Computed values

Within LAK + Landauer transport, Ru at the Σ9 (114)[1-10] symmetric tilt grain boundary in fcc Ir (substituting for Ir, 0.8 solute atoms per nm²) (remark: the same calculation in r2SCAN missed its lab check on pure metals' clean boundaries; a lower structure may exist; the solute hardly binds there; the solute's site lies off the boundary plane; may not be converged) is found to have a RA_doped − RA_clean of -0.001 fΩ m², a specific resistance of 0.569 fΩ m², an electron reflection coefficient R (mean) of 53.4 % and a Landauer conductance per unit cross-sectional area of 0.9381 ×10¹⁵ S/m².
Within LAK + Landauer transport, C at the Σ3 (111)[1-10] symmetric tilt grain boundary (coherent twin) in fcc Rh (interstitial, 3.2 solute atoms per nm²) (remark: the same calculation in r2SCAN missed its lab check on pure metals' clean boundaries; the solute hardly binds there; the solute's site lies off the boundary plane; may not be converged) is found to have a RA_doped − RA_clean of 0.090 fΩ m², a specific resistance of 0.157 fΩ m², an electron reflection coefficient R (mean) of 26.0 % and a Landauer conductance per unit cross-sectional area of 1.653 ×10¹⁵ S/m².